Calculated properties

Formula, Space group, Case, Functional, "Distance from the B atom to its nearest neighbour, O (charge +1) [Å]", Displacement of the B atom from the lattice site (charge +1) [Å]
MgZnO₂, Pmc2₁, "B incorporated on the Zn sublattice, ordered phase of the alloy", HSE06, 1.53, 0.02